First-principles data

formula	symmetry	case	functional	remark	result
HfNiGe	P4/nmm	-	MACE-MPA-0 (machine-learned potential)	-	Voigt–Reuss–Hill shear modulus 68.81 GPa; Young's modulus E in the Hill approximation 178.8 GPa; elastic stiffness c11 220.5 GPa; elastic stiffness c12 88.53 GPa; elastic stiffness c13 125.2 GPa; elastic stiffness c33 224.0 GPa
MnAl2TiO6	R3	-	PBEsol	not the ground state	Voigt–Reuss–Hill shear modulus 98.36 GPa; Young's modulus E in the Hill approximation 255.2 GPa; elastic stiffness c11 377.4 GPa; elastic stiffness c12 175.8 GPa; elastic stiffness c13 118.8 GPa; elastic stiffness c33 321.7 GPa
K3LuH2F4	C2/m	-	PET-MAD-S 1.6 (machine-learned potential)	-	Voigt–Reuss–Hill shear modulus 13.82 GPa; Young's modulus E in the Hill approximation 35.55 GPa; Poisson's ratio (Voigt–Reuss–Hill average) 0.286; longitudinal sound velocity v_l (polycrystalline) 3.734 km s⁻¹; shear sound speed (polycrystalline) 2.044 km s⁻¹; Debye temperature Θ_D from the average sound velocity 256.2 K
HgPbSe	P4/nmm	-	PET-OMat-S (machine-learned potential)	-	Voigt–Reuss–Hill shear modulus 11.20 GPa; Young's modulus E in the Hill approximation 27.61 GPa; Poisson's ratio (Voigt–Reuss–Hill average) 0.233; longitudinal sound velocity v_l (polycrystalline) 1.927 km s⁻¹; shear sound speed (polycrystalline) 1.137 km s⁻¹; Debye temperature Θ_D from the average sound velocity 119.2 K
NS2	P-1	at 4.5 GPa	rVV10	-	Voigt–Reuss–Hill shear modulus 23.27 GPa; Young's modulus E in the Hill approximation 61.22 GPa; Poisson's ratio (Voigt–Reuss–Hill average) 0.315
Ta4TiAl3	Fmmm	-	SevenNet-l3i5 (machine-learned potential)	-	Voigt–Reuss–Hill shear modulus 31.48 GPa; Young's modulus E in the Hill approximation 88.68 GPa; Poisson's ratio (Voigt–Reuss–Hill average) 0.408; longitudinal sound velocity v_l (polycrystalline) 4.434 km s⁻¹; shear sound speed (polycrystalline) 1.745 km s⁻¹; Debye temperature Θ_D from the average sound velocity 228.4 K
Sc2Rh4Au2B	I4/mmm	-	MACE-MPA-0 (machine-learned potential)	-	Voigt–Reuss–Hill shear modulus 52.23 GPa; Young's modulus E in the Hill approximation 142.2 GPa; elastic stiffness c11 263.9 GPa; elastic stiffness c12 100.1 GPa; elastic stiffness c13 140.9 GPa; elastic stiffness c33 243.0 GPa
BeMg3S2Se2	R3m	-	r2SCAN	-	Voigt–Reuss–Hill shear modulus 22.36 GPa; Young's modulus E in the Hill approximation 59.72 GPa; elastic stiffness c11 94.08 GPa; elastic stiffness c12 43.09 GPa; elastic stiffness c13 38.45 GPa
YCr2AlO6	R3	-	MACE-MPA-0+D3(BJ) (machine-learned potential)	-	Voigt–Reuss–Hill shear modulus 84.94 GPa; Young's modulus E in the Hill approximation 223.0 GPa; elastic stiffness c11 325.7 GPa; elastic stiffness c12 166.9 GPa; elastic stiffness c13 132.0 GPa; elastic stiffness c33 283.0 GPa
HfMo3W2N6	P3m1	-	MACE-MPA-0 (machine-learned potential)	-	Voigt–Reuss–Hill shear modulus 176.5 GPa; Young's modulus E in the Hill approximation 456.7 GPa; elastic stiffness c11 566.9 GPa; elastic stiffness c12 263.0 GPa; elastic stiffness c13 230.6 GPa; elastic stiffness c33 754.0 GPa
Y5NiSe4	I4/m	-	MACE-MPA-0 (machine-learned potential)	-	Voigt–Reuss–Hill shear modulus 37.78 GPa; Young's modulus E in the Hill approximation 94.78 GPa; elastic stiffness c11 123.0 GPa; elastic stiffness c12 36.74 GPa; elastic stiffness c13 25.64 GPa; elastic stiffness c33 157.9 GPa
MnS	P42/mnm	on the lattice of CdS	PET-OMat-S (machine-learned potential)	-	Voigt–Reuss–Hill shear modulus 16.19 GPa; Young's modulus E in the Hill approximation 41.82 GPa; elastic stiffness c11 52.10 GPa; elastic stiffness c12 20.23 GPa; elastic stiffness c13 23.23 GPa; elastic stiffness c33 66.21 GPa
Ca2NiGe2	C2/m	-	MACE-MPA-0 (machine-learned potential)	-	Voigt–Reuss–Hill shear modulus 33.15 GPa; Young's modulus E in the Hill approximation 82.48 GPa; Poisson's ratio (Voigt–Reuss–Hill average) 0.244; longitudinal sound velocity v_l (polycrystalline) 4.673 km s⁻¹; shear sound speed (polycrystalline) 2.720 km s⁻¹; Debye temperature Θ_D from the average sound velocity 325.3 K
Sb3AsS3	P21/m	-	PET-MAD-S 1.6 (machine-learned potential)	-	Voigt–Reuss–Hill shear modulus 11.88 GPa; Young's modulus E in the Hill approximation 29.48 GPa; Poisson's ratio (Voigt–Reuss–Hill average) 0.241; longitudinal sound velocity v_l (polycrystalline) 2.729 km s⁻¹; shear sound speed (polycrystalline) 1.594 km s⁻¹; Debye temperature Θ_D from the average sound velocity 175.0 K
Ta7Ag6	R-3m	-	PET-OMAD-S (machine-learned potential)	-	Voigt–Reuss–Hill shear modulus 60.04 GPa; Young's modulus E in the Hill approximation 162.5 GPa; elastic stiffness c11 293.1 GPa; elastic stiffness c12 164.0 GPa; elastic stiffness c13 124.3 GPa; elastic stiffness c33 260.3 GPa
ordered Mg0.75Zn0.25O	Cmmm	on the lattice of Mg3MnO4	r2SCAN	-	Voigt–Reuss–Hill shear modulus 101.6 GPa; Young's modulus E in the Hill approximation 248.8 GPa; Poisson's ratio (Voigt–Reuss–Hill average) 0.225; longitudinal sound velocity v_l (polycrystalline) 8.134 km s⁻¹; shear sound speed (polycrystalline) 4.847 km s⁻¹; Debye temperature Θ_D from the average sound velocity 748.7 K
NaHgS	C2/m	on the lattice of NaHgSe	PET-MAD-S 1.6 (machine-learned potential)	-	Voigt–Reuss–Hill shear modulus 7.54 GPa; Young's modulus E in the Hill approximation 18.68 GPa; Poisson's ratio (Voigt–Reuss–Hill average) 0.239; longitudinal sound velocity v_l (polycrystalline) 2.116 km s⁻¹; shear sound speed (polycrystalline) 1.239 km s⁻¹; Debye temperature Θ_D from the average sound velocity 133.4 K
HfS2Br2	C2/m	-	PET-OMAD-S+D3(BJ) (machine-learned potential)	-	Voigt–Reuss–Hill shear modulus 16.44 GPa; Young's modulus E in the Hill approximation 41.23 GPa; Poisson's ratio (Voigt–Reuss–Hill average) 0.254
CaInI3	R3m	-	PBEsol	-	Voigt–Reuss–Hill shear modulus 6.15 GPa; Young's modulus E in the Hill approximation 16.10 GPa; elastic stiffness c11 22.56 GPa; elastic stiffness c12 9.02 GPa; elastic stiffness c13 10.82 GPa
Mn2Co4AlSn	R-3m	on the lattice of Mn2Co4AlGe	PET-OMat-S (machine-learned potential)	-	Voigt–Reuss–Hill shear modulus 112.7 GPa; Young's modulus E in the Hill approximation 292.2 GPa; elastic stiffness c11 417.5 GPa; elastic stiffness c12 157.5 GPa; elastic stiffness c13 136.3 GPa; elastic stiffness c33 454.4 GPa
CoCu2Al4	R-3m	-	EAM (force field)	doubtful: it relaxed to a cell whose proportions differ from the given one's by over 8%	Voigt–Reuss–Hill shear modulus 35.61 GPa; Young's modulus E in the Hill approximation 95.10 GPa; elastic stiffness c11 151.7 GPa; elastic stiffness c12 71.69 GPa; elastic stiffness c13 63.92 GPa; elastic stiffness c33 164.8 GPa
Hf2Ir3Ni4	C2/m	-	PET-OMat-S (machine-learned potential)	-	Voigt–Reuss–Hill shear modulus 91.59 GPa; Young's modulus E in the Hill approximation 240.8 GPa; Poisson's ratio (Voigt–Reuss–Hill average) 0.315; longitudinal sound velocity v_l (polycrystalline) 4.803 km s⁻¹; shear sound speed (polycrystalline) 2.498 km s⁻¹; Debye temperature Θ_D from the average sound velocity 339.8 K
MgTa2S4	Imm2	at 4 GPa	SG4	-	Voigt–Reuss–Hill shear modulus 38.50 GPa; Young's modulus E in the Hill approximation 104.1 GPa; Poisson's ratio (Voigt–Reuss–Hill average) 0.352; longitudinal sound velocity v_l (polycrystalline) 4.868 km s⁻¹; shear sound speed (polycrystalline) 2.328 km s⁻¹; Debye temperature Θ_D from the average sound velocity 302.1 K
Sc4SiPS2	Cmme	-	PET-OMat-S (machine-learned potential)	-	Voigt–Reuss–Hill shear modulus 59.78 GPa; Young's modulus E in the Hill approximation 147.6 GPa; maximum phonon frequency at Γ (simulation cell) 356.0 1/cm; ΔE relative to the I-4m2 configuration 2.235 meV/atom; Poisson's ratio (Voigt–Reuss–Hill average) 0.234; longitudinal sound velocity v_l (polycrystalline) 7.165 km s⁻¹